Calculated properties

Crystal	Case	Method	Remark	Result
α-cristobalite SiO2(101) with 4.9 single silanols per nm²	etch step (*O)3Si(CH3) + H2O(g) → (*O)2Si(CH3)(OH) + *OH (H2O breaking the Si-O back bond), 1.63 nm² cell	transition-state theory on HSE06-D3(BJ)//r2SCAN+rVV10 with a CCSD(T) cluster correction	r2SCAN+rVV10 missed its lab check on barriers	log10(r/s⁻¹) for barrier crossing per vacant site from the gas at 1 Torr and 25 °C -26.0; log10(r/s⁻¹) for barrier crossing per vacant site from the gas at 1 Torr and 250 °C -14.0; log10(r/s⁻¹) for barrier crossing per vacant site from the gas at 1 Torr and 600 °C -7.5; log10 k (k in s⁻¹, reaction from the adsorbed state, 25 °C) -24.4; log10 k (k in s⁻¹, reaction from the adsorbed state, 250 °C) -9.0; log10 k (k in s⁻¹, reaction from the adsorbed state, 600 °C) -0.8
clean Si(001)-2×1 with rebonded SB steps	reaction SiH2Cl2(g) → SiHCl2* + H* (dissociative adsorption) at the two atoms of the upper terrace's last dimer (bare Si and bare Si), 4.73 nm² cell	transition-state theory on r2SCAN+rVV10	this method missed its lab check on barriers; the steps were kept buckled, though a level form with spins is lower in some methods	log10(rate/s⁻¹) per free site from the gas at 1 Torr, 400 °C 1.8; log10(rate/s⁻¹) per free site from the gas at 1 Torr, 600 °C 1.7; log10(rate/s⁻¹) per free site from the gas at 1 Torr, 800 °C 1.7; log10(rate/s⁻¹) per free site from the gas at 1 Torr, 1000 °C 1.8; log10 of the surface reaction rate constant in s⁻¹, starting from the adsorbed state, at 400 °C 9.1; log10 of the surface reaction rate constant in s⁻¹, starting from the adsorbed state, at 600 °C 9.7
clean Ge(001)-2×1, strained by −3.0% in its plane	reaction SiHCl3(g) → SiHCl2* + Cl* (dissociative adsorption; the two halves go to the two atoms of one dimer) at whichever two nearby dimer atoms give the lowest path (bare Ge and bare Ge), 2.41 nm² cell	transition-state theory on r2SCAN+rVV10	this method missed its lab check on barriers	log10(rate/s⁻¹) per free site from the gas at 1 Torr, 300 °C 0.3; log10(rate/s⁻¹) per free site from the gas at 1 Torr, 400 °C 0.4; log10(rate/s⁻¹) per free site from the gas at 1 Torr, 500 °C 0.5; log10 of the surface reaction rate constant in s⁻¹, starting from the adsorbed state, at 300 °C 8.3; log10 of the surface reaction rate constant in s⁻¹, starting from the adsorbed state, at 400 °C 8.8; log10 of the surface reaction rate constant in s⁻¹, starting from the adsorbed state, at 500 °C 9.1
otherwise H-covered Si(001)-2×1	reaction SiH3CH3(g) → SiH3* + CH3* (dissociative adsorption; SiH3 goes to the Ge atom and CH3 to the Si atom) at neighbouring atoms of two dimers in one row (bare Si and bare Ge), 2.36 nm² cell	transition-state theory on rev-vdW-DF2//r2SCAN+rVV10	r2SCAN+rVV10 missed its lab check on barriers	log10(rate/s⁻¹) per free site from the gas at 1 Torr, 400 °C -2.5; log10(rate/s⁻¹) per free site from the gas at 1 Torr, 600 °C -1.5; log10(rate/s⁻¹) per free site from the gas at 1 Torr, 800 °C -0.8; log10(rate/s⁻¹) per free site from the gas at 1 Torr, 1000 °C -0.3; log10 of the surface reaction rate constant in s⁻¹, starting from the adsorbed state, at 400 °C 3.6; log10 of the surface reaction rate constant in s⁻¹, starting from the adsorbed state, at 600 °C 5.6